Calculated properties

hcp elemental cadmium, neutral vacancy, 36-site supercell by DFT (LDA) => electronic density of states near the Fermi level (within about 0.4 eV) 0.291 states/eV per atom
Ti₈C₃P₂N₃ in #164, sulfur substituting for phosphorus, 25% S substitution by DFT (LDA) => electronic density of states near the Fermi level (within about 0.4 eV) 0.333 states/eV per atom
ZrCl, neutral Zr vacancy in a sheet, 36-atom cell by SOGGA => electronic density of states near the Fermi level (within about 0.4 eV) 0.482 states/eV per atom
Mg₃Y₂Cu in #166, neutral copper monovacancy, 24-site supercell by DFT (LDA) => electronic density of states near the Fermi level (within about 0.4 eV) 0.976 states/eV per atom
MgLa2Sn9 in P4/mmm, Pb substituting for Sn (site 3 of 4), 1 in 18 by DFT-HSE06 => electronic density of states near the Fermi level (within about 0.4 eV) 0.426 states/eV per atom
LaCuGa in P31m, Mg substituting for Cu (next to 3 Ga and 6 La), 1 in 18 by DFT-r2SCAN => electronic density of states near the Fermi level (within about 0.4 eV) 0.551 states/eV per atom
Fe₆AlGaSi₄ in #191 by DFT (LDA) => electronic density of states near the Fermi level (within about 0.4 eV) 0.688 states/eV per atom, spin polarization near EF -49.99 %, Voigt–Reuss–Hill shear modulus 107.0 GPa, E_Hill 270.8 GPa, C11 351.8 GPa, C12 141.6 GPa
CaLaRh2 in P4/mmm, neutral La-on-Ca antisite, 32-atom cell by r²SCAN+SOC => electronic density of states near the Fermi level (within about 0.4 eV) 0.429 states/eV per atom
Co8Pt in I4/mmm, neutral Co vacancy (next to 11 Co and 1 Pt), 27-atom cell by DFT-PBEsol => electronic density of states near the Fermi level (within about 0.4 eV) 1.121 states/eV per atom, spin polarization near EF -59.22 %, total spin magnetic moment of the cell 39.95 μB, largest on-site spin moment 1.811 μB
Ta₃Cu₂ in #69 by DFT (LDA) => electronic density of states near the Fermi level (within about 0.4 eV) 0.582 states/eV per atom
Sc₆AlSn in #123, neutral aluminum-on-scandium antisite defect (next to 8 Sc and 4 Sn), 32-site supercell by DFT-HSE06 => electronic density of states near the Fermi level (within about 0.4 eV) 1.066 states/eV per atom
α-SnO in P4/nmm, Co substituting for Sn, 1 in 16 by r²SCAN+rVV10 => electronic density of states near the Fermi level (within about 0.4 eV) 0.035 states/eV per atom, spin polarization near EF -25.51 %, total spin magnetic moment of the cell 3 μB, largest on-site spin moment 2.529 μB
YPtAuIn in #216, neutral yttrium-on-platinum antisite defect, 32-site supercell by DFT-PBEsol => electronic density of states near the Fermi level (within about 0.4 eV) 0.490 states/eV per atom
Y3ScO in R-3m, Cl substituting for O, 1 in 7 by DFT-r2SCAN => electronic density of states near the Fermi level (within about 0.4 eV) 1.167 states/eV per atom
NaCl-type manganese mononitride, silver substituting for manganese, on 1 of 16 sublattice sites by SCAN+rVV10 (remark: not the ground state) => electronic density of states near the Fermi level (within about 0.4 eV) 0.358 states/eV per atom, spin polarization near EF 46.33 %, total spin magnetic moment of the cell 55.5 μB, largest on-site spin moment 3.680 μB
Ti₄AuGaC₂ in #187 by DFT-HSE06 => electronic density of states near the Fermi level (within about 0.4 eV) 0.425 states/eV per atom